Calculated properties

transition-state theory on ωB97M-V//r²SCAN+rVV10 predicts that the reaction O-H* + Ru(EtCp)2 → O-Ru(EtCp)* + EtCpH (Ru(EtCp)2 = bis(ethylcyclopentadienyl)ruthenium) at a full inhibitor layer of ethanol (bound by EtOH + OH* → C2H5O* + H2O; 5.9 per nm²), less one molecule per cell, on amorphous HfO2 with 6.7 OH per nm² (1.19 nm² cell, gas at 10 Pa) (remark: not checked against measurements; an unconfirmed saddle; one patch of a glass that a learned potential made; with estimated vibrations) has a log₁₀ of the net reaction rate per surface site (s⁻¹) at 150 °C, side reactions ignored of -27.6, a log₁₀ of the net reaction rate per surface site (s⁻¹) at 250 °C, side reactions ignored of -21.7 and a log₁₀ of the net reaction rate per surface site (s⁻¹) at 350 °C, side reactions ignored of -17.9.
r²SCAN with semicore states gives an O atom (bonded to 2 In, 1 Ga and 1 Zn at 2.04 to 2.25 Å) in InGaZnO4 with an amorphous structure (no defects, quench #7) (remark: such values missed their lab check; a learned potential made the glass) a ¹⁷O quadrupolar coupling constant C_Q of -2.42 MHz.
rev-vdW-DF2//r²SCAN+rVV10 gives the reaction SiH3CH3(g) → SiH2CH3* + H* (dissociative adsorption) at two neighbouring rebonded atoms at a step's foot (bare Si and bare Si) on bare Si(001)-(2×1) surface with rebonded SB steps (surface supercell of 4.73 nm²) (remark: not checked against measurements; other bonds change too; the steps were kept buckled, though a level form with spins is lower in some methods) an E_ads before reaction (negative = bound) of -0.63 eV.
PBEsol ΔSCF on r²SCAN+rVV10 geometries predicts that a Mo atom (in Cl4Mo; bonded to 4 Cl, and to O of the surface) of the adsorbed product of the step O-H* + MoCl5 → O-MoCl4* + HCl on hydroxylated α-Al2O3(0001), with 15.3 bridging OH per nm² (coverage 0.73 per nm²) (remark: not checked against measurements; the product may have lower forms; less sure, as electrons probably drifted into a level that the hole pulls down; about the mean of a spin-split line; functionals disagree widely; less sure for a transition metal in a compound) has a core-level Mo 3d5/2 binding-energy shift (relative to Mo bonded to 6 C in gaseous hexacarbonylmolybdenum) of 0.67 eV.